Computed values

Within PBEsol+D3(BJ), a (0001)-oriented surface of LiZn3 [P6_3/mmc] (slab thickness = 8.6 Å) is found to have a WF of 4.20 eV. Within DFT-PBEsol, a neutral Sn vacancy in SnGe5Si2 [P3m1] (32-atom cell) is found to have a near-Fermi-level density of states (DOS, window half-width ≈ 0.4 eV) of 0.237 states/eV per atom. PdPtSi2 [Pmn21] was studied in DFT-PBE (remark: without LO-TO splitting), where its highest Γ-point phonon frequency equals 387 cm⁻¹. A sheet of SnPt2S6 [P-31m] (1 layer) was studied in optB88-vdW, where its cleavage energy equals 0.35 J/m^2. Within DFT-PBE, a neutral germanium-site vacancy (V_Ge) in ordered Sn1.5Ge1.5N4 [R3] (28-site supercell, all Δμ = 0 relative to the elemental phases) is found to have a ΔE_f of 6.92 eV. Within DFT-PBE, BaCaW2O8 [I-4] (remark: doubtful) is found to have a hole conductivity effective mass (directional harmonic mean) of 2.410 m0. In6Al2P6SbAs [Cm] was studied in PET-MAD-S 1.6 (machine-learned potential), where its bulk elastic modulus equals 63 GPa. Within DFT-r2SCAN, cubic SrHfO3 is found to have a computed widest gap in the density of states around E_F of 4.288 eV and a computed electronic gap between occupied and empty levels of 4.288 eV. As measured, it has a band gap of 6.1 eV (cubic perovskite).